Computed values

Q: What does rigid-ion Morse (force field) give for BaSrTi₂O₆ (Amm2, No. 38) (-2.4% biaxial strain in the (001) plane) (remark: doubtful)?
A: The strain energy per atom is 16.53 meV/atom and the average in-plane stress (tensile positive) is -9.196 GPa.

Task: estimate the PBEsol result for In₆PNAs₂Sb₂ (Cm, No. 8) (+3.6% shear strain between [100] and [010]).
Answer: strain energy per atom 3.502 meV/atom and shearing stress (τ) 1.154 GPa

Task: estimate the PET-OMAD-S (machine-learned potential) result for TaW₃N₄ (Amm2, No. 38) (+2% biaxial strain in the (001) plane).
Answer: strain energy per atom 15.91 meV/atom and average in-plane stress (tensile positive) 12.54 GPa

Q: What does PBE give for La₂YLuO₆ (P3m1, No. 156) (+1% uniaxial strain along [0001])?
A: The strain energy per atom is 0.394 meV/atom and the uniaxial stress (tension positive) is 1.039 GPa.

Task: estimate the r2SCAN+D3(BJ) result for ordered PtS₀.₇₅Se₁.₂₅ (P3m1, No. 156) (+2.4% biaxial strain in the (0001) plane, other dimensions held).
Answer: strain energy per atom 16.96 meV/atom and average in-plane stress (tensile positive) 5.395 GPa

Q: What does PBE give for HfZrGe2O8 (I-4) (-0.75% biaxial strain in the (001) plane)?
A: The strain energy per atom is 1.824 meV/atom and the average in-plane stress (tensile positive) is -3.464 GPa.

Task: estimate the PBEsol result for a two-dimensional (2D) nanosheet of ordered W₀.₇₅Mo₀.₂₅S₂ (+2% uniaxial strain in its plane, at right angles to a shortest lattice vector, other dimensions held).
Answer: strain energy per atom 4.872 meV/atom and uniaxial stress as force per unit width (positive for tension) 2.829 N/m

Q: What does EAM (force field) give for Fe14CoNi (Cmmm) (-1% biaxial strain in the (001) plane)?
A: The strain energy per atom is 2.517 meV/atom and the average in-plane stress (tensile positive) is -3.531 GPa.

Task: estimate the PET-OMat-S (machine-learned potential) result for half-Heusler TiCoSb (F4̄3m, No. 216) (+2.4% biaxial strain in the (111) plane).
Answer: strain energy per atom 13.54 meV/atom and average in-plane stress (tensile positive) 5.228 GPa

Q: What does r2SCAN give for ordered Hf₀.₂₅Zr₀.₇₅O₂ (P4̄m2, No. 115) (+1.6% biaxial strain in the (001) plane)?
A: The strain energy per atom is 9.870 meV/atom and the average in-plane stress (tensile positive) is 8.991 GPa.

Q: What does PBE give for Al₃P₂As (P3m1, No. 156) (+1% uniaxial strain along [0001], other dimensions held)?
A: The strain energy per atom is 1.095 meV/atom and the uniaxial stress (tension positive) is 1.584 GPa.

Task: estimate the rev-vdW-DF2 result for Ti2ZrS3Se3 (P3m1) (+1.5% uniaxial strain along [1-100]).
Answer: strain energy per atom 1.317 meV/atom and uniaxial stress (tension positive) 1.440 GPa

Q: What does PBEsol give for Ni₃Au₃Sn₂ (Pm, No. 6) (+1% biaxial strain in the (001) plane)?
A: The strain energy per atom is 0.636 meV/atom and the average in-plane stress (tensile positive) is 0.751 GPa.

Task: estimate the PBE result for Hf₂ZrNbO₈ (P4̄m2, No. 115) (-0.75% uniaxial strain along [110]).
Answer: strain energy per atom 0.807 meV/atom and uniaxial stress (tension positive) -2.885 GPa

Task: estimate the MACE-MPA-0 (machine-learned potential) result for InScO₃ (P6₃/mmc, No. 194) (+1% biaxial strain in the (0001) plane).
Answer: strain energy per atom 2.474 meV/atom and average in-plane stress (tensile positive) 2.951 GPa

Q: What does PET-MAD-S 1.6 (machine-learned potential) give for InGa₂Sb₃ (Imm2, No. 44) (-1% biaxial strain in the (001) plane)?
A: The strain energy per atom is 1.320 meV/atom and the average in-plane stress (tensile positive) is -0.696 GPa.

Q: What does MACE-MPA-0 (machine-learned potential) give for HfV₂H₄ (I4₁/a, No. 88) (-1% biaxial strain in the (100) plane)?
A: The strain energy per atom is 1.368 meV/atom and the average in-plane stress (tensile positive) is -2.712 GPa.

Task: estimate the PBEsol result for CuCl (I4₁/amd, No. 141) (+0.8% uniaxial strain along [100]).
Answer: strain energy per atom 0.013 meV/atom and uniaxial stress (tension positive) 0.136 GPa

Task: estimate the PET-OMAD-S (machine-learned potential) result for Lu₂TaNbO₈ (Immm, No. 71) (+2.4% uniaxial strain along [001]).
Answer: strain energy per atom 2.675 meV/atom and uniaxial stress (tension positive) 2.851 GPa

Q: What does PET-MAD-S 1.6 (machine-learned potential) give for HfSiC₂ (P3m1, No. 156) (-1% biaxial strain in the (11-20) plane)?
A: The strain energy per atom is 3.057 meV/atom and the average in-plane stress (tensile positive) is -3.774 GPa.

Task: estimate the PBE result for h-WO₃ (P6/mmm, No. 191) (+0.5% uniaxial strain along [11-20]).
Answer: strain energy per atom 0.341 meV/atom and uniaxial stress (tension positive) 1.735 GPa

Q: What does PET-MAD-S 1.6 (machine-learned potential) give for CuZnAs (F4̄3m, No. 216) (+1% biaxial strain in the (001) plane)?
A: The strain energy per atom is 0.522 meV/atom and the average in-plane stress (tensile positive) is 0.519 GPa.

Q: What does MACE-MPA-0 (machine-learned potential) give for In₅AlPSb₅ (Cm, No. 8) (-1% uniaxial strain along [100])?
A: The strain energy per atom is 0.349 meV/atom and the uniaxial stress (tension positive) is -0.329 GPa.

Q: What does MACE-MPA-0 (machine-learned potential) give for CoNiAl2 (P2/m) (+1.5% biaxial strain in the (010) plane, other dimensions held)?
A: The strain energy per atom is 5.798 meV/atom and the average in-plane stress (tensile positive) is 4.842 GPa.